Simulation summary

1. an O dangling bond (backed by two Al) with added H near the interface of amorphous Al2O3 on monolayer MoS2, 2.0 Å into the amorphous Al2O3 from interface 2: HISS (remark: one site in one model; the defect moves or rebonds away from this site; a lower structure may be missing; a lower state of another sort isn't counted; not checked against measurements) binding energy (positive if bound) relative to a free H atom (Fermi level at the VBM of monolayer MoS2) 4.93 eV
2. an O vacancy near the interface of SiO2 on 4H-SiC(11-20), 0.6 Å into the amorphous SiO2 from interface 1: DFT (r2SCAN) (remark: one site in one model; one charge is only metastable; the same calculation in HSE06 missed its lab check) (+2/+1) charge transition level above the VBM of 4H-SiC -0.57 eV, (+1/0) charge transition level above the VBM of 4H-SiC -0.09 eV
3. AlPt (P213, no. 198): DFT (r2SCAN) (remark: not checked against measurements) ballistic conductance per cross-sectional area of the bulk crystal for [1-10] transport at 300 K 0.196 ×10¹⁵ S/m²
4. bare Ru(0001), surface Ru atom (bonded to 9 Ru, and to C of the adsorbate; 0.1 Å above the adsorbate-free surface's top heavy atom) beside reacted CoCp(CO)2 (split into C6H5CoO (on Ru) and CO (on Ru)), coverage 0.99 per nm²: PBEsol ΔSCF on r2SCAN+rVV10 geometries (remark: its lab check passed, but had no case like this; other products may be lower) binding energy Eb of the ruthenium 3d5/2 level with respect to the Fermi energy after calibration to one experimental line 279.91 eV, ΔBE(Ru 3d5/2) vs. the substrate peak -0.09 eV
5. a regular Si atom (as a self-trapping site) near the interface of monoclinic HfO2(001) on amorphous SiO2, 0.6 Å into the amorphous SiO2 from interface 1, at a site bonded to 4 O: hybrid DFT (HSE06) (remark: one site in one model; the carrier is trapped on other atoms nearby; this method missed its lab check) Fermi contact coupling of 17O at the atom carrying the most spin, charge state +1 -63.8 MHz
6. hydroxylated hexagonal La2O3(0001), with 10.0 OH per nm², C atom (in C6H18HfN3; bonded to 3 H and N; one of 6 alike) of the adsorbed product of the step O-H* + Hf(NMe2)4 → O-Hf(NMe2)3* + HNMe2, coverage 0.83 per nm²: PBEsol ΔSCF on r2SCAN+rVV10 geometries (remark: its lab check passed, but had no case like this; one of several forms of this termination; the surface is metastable, as it has a lower form; the product may have lower forms; a little less sure, as it converged slowly) BE(C 1s) relative to E_vac of the surface prior to adsorption (single-line experimental calibration) 288.86 eV
7. gas-phase dissociative electron attachment e⁻ + SnH3Me → SnH3 + CH3⁻: ωB97M-V//ωB97X-D3(BJ) (remark: not checked against measurements) thermochemical threshold Eth(0 K) 2.87 eV
8. a-Ga-Zn-O (cation ratio Ga:Zn = 5:1), O atom (bonded to 1 Ga and 3 Zn at 1.83 to 2.32 Å), non-defective cell, melt-quench realization 1: HSE06 on r2SCAN geometries (remark: such values missed their lab check; a learned potential made the glass; the sign means little, as η is near 1) ¹⁷O QCC (C_Q) 3.77 MHz
9. interstitial O at the coincidence interface of tetragonal MoSi2(110) with N-terminated TiN(111), one solute atom per 0.71 nm², matched at 4:9 surface cells, rotated by 0.1°, TiN strained by 0.9% and 0.6%: DFT (PBEsol) (remark: the same calculation in r2SCAN missed its lab check; an idealized interface, with no sites tried inside the TiN; the fracture surfaces are metastable) Rice-Wang strengthening energy per solute atom (positive = strengthening, negative = embrittling), solute remaining on the MoSi2 surface -0.72 eV
10. C at the coincidence interface of Cu(111) with two sheets of graphene, one solute atom per 0.66 nm², matched at 12:13 surface cells, rotated by 16.1°, graphene strained by -1.5% and -1.5%: r2SCAN+rVV10 (remark: the same calculation in r2SCAN missed its lab check; an idealized interface, with no sites tried inside the graphene; may not be fully relaxed) Rice-Wang work-of-separation change ΔW_sep per segregated atom ending up on the exposed graphene (positive if strengthening) 4.30 eV, change in the work of separation per area (solute on the graphene fracture surface) 1.05 J/m²
11. a-In-Ga-O (cation ratio In:Ga = 1:5), Ga atom (bonded to 4 O at 1.85 Å), non-defective cell, melt-quench realization 2: r2SCAN with semicore states (remark: such values missed their lab check; a learned potential made the glass) ⁷¹Ga NMR quadrupolar coupling parameter C_Q 18.3 MHz
12. gaseous [Pb(OiPr)2]2: PBE0-D3(BJ) dipole moment 0.01 D, HOMO level -6.68 eV, theoretical HOMO-LUMO energy gap 5.56 eV, ZPE correction to the electronic energy 1024.8 kJ mol⁻¹, standard molar entropy S°_m(298 K) 742 J/(mol K), harmonic wavenumber of the most intense infrared absorption 1151 1/cm